First-principles data

When Ag1 Pt2 Y2 [Immm, no. 71] is calculated with DFT (PBEsol), the volume is 21 Å³/atom.